compound, space group, case, theory, remark, result, experimental value
AuIn, P4/mmm, +3% uniaxial strain along [001], revPBE+D3(BJ), -, lowest zone-center optical phonon frequency (negative if imaginary) 75.29 cm⁻¹, -
PNbS4, I-4, -2% biaxial strain in the (001) plane, DFT (PBE), -, lowest zone-center optical phonon frequency (negative if imaginary) 97.45 cm⁻¹, -
C3Si, P3m1, +1.2% shear strain between [0001] and [1-100], DFT (PBEsol), -, "lowest zone-center optical phonon frequency (negative if imaginary) 317.6 cm⁻¹; ⟨ε∞⟩ 7.332; n_avg (long-wavelength limit, mean over directions) 2.708", -
MnTe, P63/mmc, -, DFT-LDA, doubtful, lowest zone-center optical phonon frequency (negative if imaginary) -76.74 cm⁻¹, -
ReSSe, P-6m2, -, PBE+D3(BJ), -, lowest zone-center optical phonon frequency (negative if imaginary) 29.60 cm⁻¹, -
Si2GeSn, P3m1, "+3% biaxial strain in the (0001) plane, other dimensions held", PET-OMAD-S (machine-learned potential), -, lowest zone-center optical phonon frequency (negative if imaginary) 64.42 cm⁻¹, -
Ca2ScNbO6, P4/mmm, -, MACE-MPA-0 (machine-learned potential), -, lowest zone-center optical phonon frequency (negative if imaginary) -170.4 cm⁻¹, -
cubic PbTiO3, Pm-3m, at 12 GPa, DFT (PBE), -, lowest zone-center optical phonon frequency (negative if imaginary) -115.4 cm⁻¹, -
GaTe (gallium monotelluride), -, "two-dimensional structure, +1.5% biaxial strain in its plane", PET-OMat-S (machine-learned potential), -, lowest zone-center optical phonon frequency (negative if imaginary) 41.59 cm⁻¹, -
AgAlS2, P3m1, +2% uniaxial strain along [1-100], r2SCAN meta-GGA, -, "lowest zone-center optical phonon frequency (negative if imaginary) 31.28 cm⁻¹; ⟨ε∞⟩ 6.774; n_avg (long-wavelength limit, mean over directions) 2.603", "unstrained AgAlS2 (chalcopyrite, I-42d): refractive index 2.3"
Cu2AuAl, Fm-3m, at 5 GPa, r2SCAN meta-GGA, -, lowest zone-center optical phonon frequency (negative if imaginary) 165.8 cm⁻¹, -
InBN2, P3m1, -, PET-MAD-S 1.6 (machine-learned potential), -, lowest zone-center optical phonon frequency (negative if imaginary) 183.9 cm⁻¹, -
NaNO3 (nitrate of soda), R32, -, DFT (PBE), -, "lowest zone-center optical phonon frequency (negative if imaginary) 45.25 cm⁻¹; ⟨ε∞⟩ 2.200; n_avg (long-wavelength limit, mean over directions) 1.483; optical anisotropy Δn (ne − no) -0.218", "NaNO3 (nitratine, R-3c): refractive index 1.5 (at 589 nm, mean refractive index); NaNO3 (nitratite, R-3c): size of the birefringence 0.248 (at 589 nm)"
SnZnSeTe, P3m1, -, SevenNet-l3i5 (machine-learned potential), -, lowest zone-center optical phonon frequency (negative if imaginary) 20.15 cm⁻¹, -
InGaN2, P-4m2, +3.6% shear strain between [110] and [001], DFT (PBEsol), -, lowest zone-center optical phonon frequency (negative if imaginary) 145.9 cm⁻¹, -
Ge9Si, I-4m2, +0.75% shear strain between [100] and [001], PBE+D3(BJ), -, lowest zone-center optical phonon frequency (negative if imaginary) 60.85 cm⁻¹, -
hexagonal gallium monophosphide, -, -1.5% biaxial strain in the (0001) plane, DFT (PBE), -, lowest zone-center optical phonon frequency (negative if imaginary) 75.77 cm⁻¹; ⟨ε∞⟩ 10.21, "unstrained GaP (cubic, F-43m): electronic permittivity 8.8"
MgCd2Zn2O5, C2/m, -, MACE-MPA-0 (machine-learned potential), -, lowest zone-center optical phonon frequency (negative if imaginary) 30.57 cm⁻¹, -
InGaP2, P3m1, +1.5% shear strain between [11-20] and [1-100], GFN1-xTB (tight binding), -, lowest zone-center optical phonon frequency (negative if imaginary) 54.05 cm⁻¹, -
GeSi3, R3m, at 1.5 GPa, SCAN, -, lowest zone-center optical phonon frequency (negative if imaginary) 85.15 cm⁻¹, -
KBi4O6I, P6/mmm, -, DFT (PBEsol), -, lowest zone-center optical phonon frequency (negative if imaginary) -66.33 cm⁻¹, -
Rb2LiLuCl6, R-3m, -, WC, -, lowest zone-center optical phonon frequency (negative if imaginary) -32.34 cm⁻¹, -
Si3Ge5, Pmm2, +0.75% biaxial strain in the (100) plane, PET-OMat-S (machine-learned potential), -, lowest zone-center optical phonon frequency (negative if imaginary) 82.81 cm⁻¹, -
Zr5SiN8, F-43m, -, PET-OMat-S (machine-learned potential), -, lowest zone-center optical phonon frequency (negative if imaginary) 33.54 cm⁻¹, -
Zn2AsBr, R3m, +2.25% uniaxial strain along [11-20], vdW-DF, -, lowest zone-center optical phonon frequency (negative if imaginary) 35.97 cm⁻¹, -
PtFe3, P4/mmm, -, MACE-MPA-0 (machine-learned potential), -, lowest zone-center optical phonon frequency (negative if imaginary) 122.9 cm⁻¹, -
α-sodium azide, -, at 6 GPa, DFT (PBEsol), -, "lowest zone-center optical phonon frequency (negative if imaginary) 188.1 cm⁻¹; ⟨ε∞⟩ 2.687; n_avg (long-wavelength limit, mean over directions) 1.639", "NaN3 (R-3m) at ambient pressure: electronic permittivity 2.2, refractive index 1.38 (in the basal plane)"
GeSi7, Pmm2, -, GFN1-xTB (tight binding), -, lowest zone-center optical phonon frequency (negative if imaginary) 92.38 cm⁻¹, -
KBiZrTiO6, Cm, -, MACE-MPA-0 (machine-learned potential), -, lowest zone-center optical phonon frequency (negative if imaginary) 78.35 cm⁻¹, -
In2AsSb, P-4m2, -, DFT (PBE), -, lowest zone-center optical phonon frequency (negative if imaginary) 42.74 cm⁻¹, -
Ag, P6/mmm, -, GFN1-xTB (tight binding), -, lowest zone-center optical phonon frequency (negative if imaginary) -41.35 cm⁻¹, -
Sb2SSeTe, R3m, -2.25% biaxial strain in the (0001) plane, PBE+D3(BJ), -, lowest zone-center optical phonon frequency (negative if imaginary) 49.73 cm⁻¹, -